First-principles data

| crystal | space group | functional | atomic volume [Å³ per atom] |
|---|---|---|---|
| AlCoFeO<sub>4</sub> | P4<sub>1</sub>22, #91 | r²SCAN+U | 10 |